First-principles data

Q: What does r²SCAN+SOC give for the (10$\bar{1}$0) face of hafnium platinum germanide HfPtGe [No. 189] (t$_{film}$ = 11.6 Å)?
A: The density of states within about 0.2 eV of the Fermi level is 0.605 states/eV per atom.

Q: What does HSE06 hybrid DFT give for the (100) face of intermetallic HfZrAg [No. 129] (t$_{film}$ = 6.2 Å)?
A: The density of states within about 0.2 eV of the Fermi level is 0.685 states/eV per atom.

Q: What does DFT (PBEsol) give for a (101) slab of tungsten silicide WSi (roughly 11 Å in thickness, outermost Si sites occupied by Al)?
A: The density of states within about 0.2 eV of the Fermi level is 0.501 states/eV per atom.

Task: estimate the DFT (PBEsol) result for the (100) face of strontium nickel silicide SrNi$_{2}$Si [No. 59] (t$_{film}$ = 4.0 Å).
Answer: density of states within about 0.2 eV of the Fermi level 0.455 states/eV per atom